* NaV₂O₄ (C2/c, No. 15): revPBE+D3 E_form -2.13 eV/atom